- Cs2Rb2Hg2PAs in Pm: DFT (PBEsol) volume 39.1 Å³/atom
- monoclinic Ba3SrZn2O6 in C2: MACE-MPA-0 (machine-learned potential) volume 17.6 Å³/atom
- CdCr2TiO6 in R3: r2SCAN meta-GGA lowest optical phonon at the zone centre (negative if imaginary) 113.5 cm⁻¹
- Ag3PtCu2Al10 in Amm2: DFT (PBEsol) formation energy -0.13 eV/atom
- orthorhombic PbMgSn2S4 in Cmmm: MACE-MPA-0 (machine-learned potential) shear modulus (Hill average) 22.72 GPa, Young's modulus (Hill average) 60.19 GPa, Poisson's ratio (Hill average) 0.324, longitudinal speed of sound in a polycrystal 4.082 km/s, transverse speed of sound in a polycrystal 2.082 km/s, elastic Debye temperature 242.0 K
- triclinic C12H4F4Cl2Se2 in P-1, -1.5% axial strain along [010] at fixed cross-section: HSE06+D3 mean distance to the nearest neighbour 1.335 Å, shortest distance from C to its first shell of neighbours 1.082 Å, longest distance from C to its first shell of neighbours 1.391 Å
- monoclinic Se in C2/c, +1% equibiaxial strain in (001): r2SCAN+D3(BJ) lattice constant a 20.51 Å, lattice constant b 10.38 Å, lattice constant c 9.101 Å, density 4.404 g/cm³, mean distance to the nearest neighbour 2.348 Å, shortest distance from Se to its first shell of neighbours 2.338 Å [observed: unstrained Se (phase not stated): density = 4.82 g/cm³ (given as specific gravity)]
- monoclinic Hf2MoSi2 in C2/m: DFT (PBEsol) mean distance from the Mo site to its 4 nearest neighbours 2.475 Å